{"compound": "monoclinic HfO₂", "space_group": "P2₁/c", "system": "(F_{O}–La_{Hf}) defect complex, charge +1, spin 1/2, on the O site with 3 Hf at a mean 2.08 Å, about C1 symmetry, nucleus: La with 6 O at 2.28 to 2.43 Å and 1 F at 2.32 Å, part of the defect, 2.35 Å from the atom with the most spin", "method": "HSE06", "net spin on the atom (in its Voronoi cell) [electrons]": 0.024, "net s spin on the atom (in its PAW sphere) [electrons]": 0.003, "net p spin on the atom (in its PAW sphere) [electrons]": 0.016, "net d spin on the atom (in its PAW sphere) [electrons]": 0.004, "net f spin on the atom (in its PAW sphere) [electrons]": 0.003}